Formula & Theory & Remark & CBO (ZrS2 − SnSe) [eV] \\
\hline
ZrS2 on SnSe & r2SCAN+rVV10 with HSE06 band edges & unreliable, as it has next to no gap & -1.238 \\